Calculated properties

Q: What does r2SCAN give for Mg2Ga (C2/m)?
A: The minimum distance from Ga to any other atom is 2.834 angstrom.

Q: What does r2SCAN+rVV10 give for GaBr2 (gallium(II) bromide) (C2/m, monoclinic)?
A: The minimum distance from Ga to any other atom is 2.310 angstrom.